Simulation summary

Formula, Symmetry, Functional, Remark, Mixing enthalpy with respect to Imm2 La₂GaSi₃ and Imm2 La₂GaGe₃ [meV/atom]
ordered La₂GaSi₂.₅Ge₀.₅, #5, vdW-DF2, doubtful: it includes the strain energy of another functional's geometry, 1.656